Computed values

With SCAN, we obtain for B$_{2}$MoNb (space group #38) a DOS within ~0.2 eV of E$_{F}$ of 0.377 states/eV per atom and an average band velocity magnitude at E$_{F}$ of 5.683 10⁵ m/s.